First-principles data

AlAsInSb (space group No. 160), (11-20) surface, film 6.5 angstroms in thickness by r²SCAN => E_vac − E_VBM 5.2 eV
FrLiPo2Zn (space group No. 119), Bi_Po center, 1/10 substitution by CAM-B3LYP => theoretical largest spacing between adjacent energy levels near the Fermi level 3.170 eV, theoretical energy separation between the highest filled and lowest empty states 3.170 eV, M_tot per cell 1 μB, largest single-site spin moment (m_max) 0.355 μB